DFT results

formula; symmetry; case; functional; remark; result
cubic Mo3Si; No. 223; vacancy-assisted Sb migration, occupying the Mo lattice site, associated with a missing Mo atom; DFT-r2SCAN; -; "Bader charge of Sb in the lowest-energy configuration -0.05 e; magnetic moment of Sb in the lowest-energy state 0 Bohr magnetons; relaxation volume Ω_rel of the lowest-energy state -0.1 Å³; closest Sb-Mo contact in the lowest-energy structure 2.72 Å; closest Sb-Si contact in the lowest-energy structure 2.74 Å"
interstitial phosphorus just below the palladium (100) surface; -; areal phosphorus concentration 1.6 nm⁻², lowest-energy configuration with the atom 2.15–4.3 Å below the surface; rev-vdW-DF2; this method missed its lab check on pure metals; "energy change on absorbing one phosphorus atom from PH3 gas, leaving 3/2 H2 in the gas phase (negative if energy is released) -1.36 eV; energy relative to adsorbed P 1.59 eV"
ZrCp2Cl2 adsorbed on Si-terminated ZrSi2(021) (axes c < a < b); -; -; optB88-vdW//rev-vdW-DF2; the same calculation in rev-vdW-DF2 missed its lab check; "binding energy to the surface (negative if bound) -1.20 eV; formation energy referenced to solid Zr and gas-phase CH4, HCl and H2 5.09 eV"
α-cristobalite SiO2(101) with 4.9 single silanols per nm²; -; "reaction O-InMe(dmp)* + NH3 → O-In(NH2)(dmp)* + CH4 (co-reactant's ligand exchange; following O-H* + InMe2(dmp) → O-InMe(dmp)* + CH4; the grafted In is bonded to one O of the surface; dmp = 3-dimethylaminopropyl), 1.63 nm² cell"; RPBE//r²SCAN+rVV10; not checked against measurements; "adsorption energy prior to reaction (negative values indicate binding) -0.32 eV; ΔE_rxn (separated reactants → separated products, best site found) -0.71 eV"
homogeneous gas-phase protolytic reaction between Pt(NH2)3F3 and NH3 producing Pt(NH2)4F2 and HF; -; -; ωB97X-D3(BJ); spin-contaminated; "R_Pt–F (reacting bond in reactant 1) 1.95 Å; Mayer's bond order for the reacting platinum-fluorine bond in the first-listed reactant 0.66; Hirshfeld charge of Pt in the first reactant 0.78 e"
amorphous 1:2:1 indium-gallium-zinc oxide; -; Zn atom (bonded to 4 O at 1.89 to 2.44 Å), no defects, quench #6; LAK on r²SCAN geometries; "such values missed their lab check; a learned potential made the glass"; electric quadrupole interaction constant C_Q(⁶⁷Zn) 40.9 MHz
amorphous HfO2 on single-layer WSe2; -; "Hf atom (bonded to 4 O at 1.94 to 2.16 Å, 1 H at 2.17 Å and 1 Se at 3.26 Å; bonded to the added H; 1.5 Å into the amorphous HfO2 from the interface) at an O vacancy with added H (charge +1; 1.9 Å into the amorphous HfO2 from the interface) in a stack"; HSE06 ΔSCF on HSE06+D3(BJ) geometries; "atoms' shifts narrowly missed their lab check; one small model of the interface; the frozen core made Hf's shifts 21% too large in test molecules"; Hf 4f binding energy shift relative to the average inside the defect-free amorphous HfO2 0.45 eV
Ba-doped tetragonal (P42/nmc) HfO2 with Ba on 6.25% of cation sites and compensating vacancies on 3.12% of O sites; -; epitaxially strained to the (111) plane of the polar phase at +2% biaxial strain, in its own lowest-energy orientation, single Hf30Ba2O62 SQS; DFT-PBEsol; "the same calculation in r2SCAN+rVV10 missed its lab check; the tetragonal cell is distorted, and is tetragonal only on average"; energy referenced to the polar Pca21 film 7.9 meV per formula unit
AlN; -; (Si_{Al} + C_{N}) complex, charge 0, Cs symmetry, local vibrational mode: the only one, shared by the defect's Si and C; DFT-r2SCAN; -; "harmonic vibrational frequency shift on substituting ¹³C for the defect's ¹²C -25.4 cm^-1; Δω_harm (²⁸Si→³⁰Si at defect Si) -5.0 cm^-1"
substitutional Co at a site 4.1 Å below the Cu(111) surface; -; -; rev-vdW-DF2; "this method missed its lab check on pure metals; its moment differs between functionals, so its structure may too"; E_sub (Co replacing Cu, vs. solid Cu and FM solid Co) 0.60 eV
tetragonal LaSi2; No. 141; vacancies created by randomly removing Si atoms, concentration 9% on the silicon sublattice, 6.2 per 100 sites overall; r²SCAN on PBEsol geometries; from only one cell; "rough proportion of the projected density of states (PDOS) at the Fermi energy due to lanthanum 58 %; rough proportion of the projected density of states (PDOS) at the Fermi energy due to silicon 42 %"
HfO2; Pca21; Sr on Hf's site next to Ta on Hf's site, charge -2, spin 1/2, about C1 symmetry, nucleus: Sr with 8 O at 2.27 to 3.05 Å, part of the defect, 3.7 Å from the atom with the most spin; DFT-HSE06; "the electron may be partly the host's own; the isotropic part lacks core polarization"; "⁸⁷Sr principal hyperfine coupling constant of smallest magnitude -0.03 MHz; ⁸⁷Sr principal hyperfine coupling constant of intermediate magnitude 0.03 MHz; ⁸⁷Sr hyperfine principal component Azz (largest in magnitude) -0.27 MHz"